{"compound": "epsilon-GaSe", "system": "sheet, 2 layers", "measured": "GaSe (phase not stated): electron affinity 3.35 eV", "method": "PBE+D3(BJ)", "electron affinity [eV]": 3.96}
{"compound": "MnP-type WP", "space_group": "Pnma", "system": "(100) surface, 8.6 Å film", "method": "SevenNet-0 (machine-learned potential)", "surface energy [J/m²]": 1.74}
{"compound": "AlLa2O6Sc", "space_group": "R-3, No. 148", "method": "LAK", "remark": "doubtful", "hole mass (harmonic mean over directions) [m_e]": 1.101}
{"compound": "ordered InP0.5As0.5", "system": "(11-20) film, about 10 Å thick ({110} on the underlying cubic axes)", "method": "PBEsol", "density of states within about 0.2 eV of the Fermi level [states/eV per atom]": 0.551}
{"compound": "B1 SbY", "system": "La-for-Y substitution, 1 in 16", "method": "PET-MAD-S 1.6 (machine-learned potential)", "substitution energy [eV]": -0.12}
{"compound": "Pt2SSe2Te", "space_group": "P3m1, No. 156", "method": "PBE+D3(BJ)", "lowest optical phonon at the zone centre (negative if imaginary) [cm⁻¹]": 45.30}
{"compound": "GeN4Si2", "space_group": "P2_1/m, No. 11", "system": "(010) face, 6.0 Å film", "method": "PBE+D3", "electron affinity [eV]": 4.71}
{"compound": "AgInSn", "space_group": "P3m1, No. 156", "system": "(11-20) face, 5.2 Å film", "method": "PET-OMAD-S (machine-learned potential)", "surface energy [J/m²]": 0.55}